Calculated properties

formula; symmetry; system; functional; remark; result
reaction SiH3Cl* → SiH3* + Cl* on Si-terminated MnP-type RhSi(011) (axes b < a < c) precovered with 8.8 Cl per nm²; -; periodic surface cell of 1.58 square nanometres; RPBE//rev-vdW-DF2; the reactant is unbound in this method, so this means little; reaction barrier measured from the adsorbed reactant 2.62 eV
hydroxylated β-Ga2O3(010), with 5.8 terminal OH and 5.8 bridging OH per nm²; -; etch step *Ga + *OH + HF(g) + H2O(g) → *Ga-F + H2O(g) + H2O(g) (HF turning OH into H2O, with H2O as the proton's relay), 1.37 nm² cell; RPBE//r2SCAN+rVV10; "not checked against measurements; a barrierless path may exist; a better way to the gas may need less; a higher saddle may lie on the way; the saddle covers only a later part of the step"; overall activation energy (maximum energy rise from any state to any later state, desorption included) 0.95 eV
hydroxylated (0001) surface of α-Al2O3 with a bridging OH density of 15.3 nm⁻²; -; "C atom (in a molecule with no bond to the surface; bonded to 2 H and 2 C) of intact adsorbed (3-aminopropyl)triethoxysilane, at a coverage of 0.73/nm²"; r2SCAN+rVV10; -; "C–H bond length 1.10 Å; lower end of the C–C bond-length range 1.53 Å; longest C-C bond distance 1.54 Å; vertical distance above the highest heavy atom of the adsorbate-free surface 4.0 Å"
monoclinic ZrO2; P21/c; Y on Zr's site next to a vacancy of O, charge 0, spin 1/2, on the O site with 3 Zr at a mean 2.09 Å, about C1 symmetry, nucleus: Zr with 6 O at 2.05 to 2.27 Å, 3.49 Å from the atom with the most spin; HSE06; "hardly checked against measurements for such a metal; the orbital term is left out, and may be large; the isotropic part lacks core polarization"; ⁹¹Zr anisotropic hyperfine coupling constant b (A∥ = a + 2b) -11.6 MHz